Calculated properties

Task: estimate the harmonic transition-state theory on r2SCAN+rVV10//rev-vdW-DF2 result for the reaction RhO(EtCp)* → Rh(EtCp)* + O* on Rh(100) (remark: the same calculation in rev-vdW-DF2 missed its lab check on barriers; a bond is so stretched that an adsorbate may be little more than its pieces).
Answer: log10 of the rate constant of the forward reaction in s⁻¹ at 200 °C 9.1, log10 of the rate constant of the forward reaction in s⁻¹ at 300 °C 9.7 and log10 of the rate constant of the forward reaction in s⁻¹ at 400 °C 10.1